beta-Si3N4 in P63/m, interstitial H next to interstitial O, charge 0, spin 1/2, about C1 symmetry, nucleus: H with 1 O at 0.97 Å, part of the defect, 0.97 Å from the atom with the most spin; r2SCAN on HSE06 geometries (remark: this charge is never the stable one); ¹H isotropic hyperfine coupling constant -44.9 MHz; electron–nuclear dipolar coupling A_dip of ¹H (A∥ = A_iso + 2A_dip) 30.2 MHz; spin density integrated over the atom's Voronoi cell 0.018 electrons
4H-silicon carbide, vacant Si site complexed with interstitial H (Va_Si–H_i), 4H polytype, charge -2, spin 1/2, on the quasi-cubic site of Si, about C1 symmetry, nucleus: H with 1 C at 1.10 Å, part of the defect, 2.56 Å from the atom with the most spin; HSE06; ¹H isotropic hyperfine coupling constant 2.12 MHz; electron–nuclear dipolar coupling A_dip of ¹H (A∥ = A_iso + 2A_dip) 4.31 MHz; spin density integrated over the atom's Voronoi cell 0.019 electrons; s-projected spin magnetization within the atom's PAW sphere 0.001 electrons
monoclinic hafnia in P2_1/c, monoclinic, Sn replacing Hf complexed with interstitial H (Sn_Hf–H_i), charge 0, spin 1/2, about C1 symmetry, nucleus: H with 1 O at 0.97 Å and 1 Hf at 2.38 Å, part of the defect, 2.67 Å from the atom with the most spin; DD-PBE0 on HSE06 geometries (remark: this charge is never the stable one); ¹H isotropic hyperfine coupling constant -3.28 MHz; electron–nuclear dipolar coupling A_dip of ¹H (A∥ = A_iso + 2A_dip) 3.63 MHz; spin density integrated over the atom's Voronoi cell 0.004 electrons
alpha-aluminum oxide, interstitial H complexed with interstitial H (H_i–H_i), charge -1, spin 1/2, about C1 symmetry, nucleus: H with 2 Al at 1.91 to 1.94 Å and 6 O at 2.01 to 2.05 Å, part of the defect and with the most spin; r2SCAN on HSE06 geometries (remark: this charge is never the stable one); ¹H isotropic hyperfine coupling constant 1437 MHz; electron–nuclear dipolar coupling A_dip of ¹H (A∥ = A_iso + 2A_dip) 8.52 MHz; spin density integrated over the atom's Voronoi cell 0.650 electrons
diamond cubic Si in Fd-3m, Au on Si's site next to interstitial H, charge +1, spin 1/2, about C1 symmetry, nucleus: H with 1 Si at 1.65 Å and 1 Au at 1.73 Å, part of the defect, 2.83 Å from the atom with the most spin; r2SCAN on HSE06 geometries; ¹H isotropic hyperfine coupling constant -15.3 MHz; electron–nuclear dipolar coupling A_dip of ¹H (A∥ = A_iso + 2A_dip) 2.38 MHz; spin density integrated over the atom's Voronoi cell 0.024 electrons
sinoite (disilicon dinitride oxide), vacant N site complexed with interstitial H (Va_N–H_i), charge +1, spin 1/2, about C1 symmetry, nucleus: H with 1 Si at 1.55 Å, part of the defect, 2.35 Å from the atom with the most spin; DD-PBE0 on HSE06 geometries (remark: this charge is never the stable one); ¹H isotropic hyperfine coupling constant 91.1 MHz; electron–nuclear dipolar coupling A_dip of ¹H (A∥ = A_iso + 2A_dip) 21.9 MHz; spin density integrated over the atom's Voronoi cell 0.208 electrons
quartz (silica) in P3_221, trigonal, As replacing Si complexed with interstitial H (As_Si–H_i), charge +1, spin 1/2, about C1 symmetry, nucleus: H with 1 O at 0.99 Å, part of the defect, 2.73 Å from the atom with the most spin; DD-PBE0 on HSE06 geometries (remark: this charge is never the stable one); ¹H isotropic hyperfine coupling constant 6.05 MHz; electron–nuclear dipolar coupling A_dip of ¹H (A∥ = A_iso + 2A_dip) 10.1 MHz; spin density integrated over the atom's Voronoi cell 0.013 electrons